Calculated properties

PBEsol on HSE06 geometries run on α-Al2O3 in R-3c, Ca–Si defect pair (Ca_Al–Si_Al), q = -1, S = 1/2, approximately C1 symmetry (remark: this charge is never the stable one) finished: total spin population on the Al atoms = 0.06 electrons, total spin population on the Ca atoms = 0.00 electrons, total spin population on the O atoms = 0.48 electrons, total spin population on the Si atoms = 0.46 electrons